Calculated properties

hybrid DFT (HSE06) predicts that KNbWO$_{6}$ (Ima2) has a computed bandgap energy of 4.32 eV.
DFT-PBE predicts that CaPtAl (Pnma) has an incompressibility of 83 GPa.